{"formula": "a free-standing (111) film of 5 cation layers cut from monoclinic (P21/c) HfO2", "case": "with 4 × (O added as a peroxide) on each face per 49 Å² cell", "xc": "r²SCAN+rVV10", "remark": "not checked against measurements; rough", "energy of a triplet state above the singlet [eV]": 3.4}
{"formula": "a free-standing (011) film of 8 cation layers cut from polar orthorhombic (Pca21) ZrO2", "case": "polar axis c, with 1 × (O added as a peroxide) on each face per 38 Å² cell, faces named by its polarization as cut", "xc": "r²SCAN+rVV10", "remark": "not checked against measurements; the film left that phase as it relaxed, and what it became depends on the search; rough", "energy of a triplet state above the singlet [eV]": 3.7}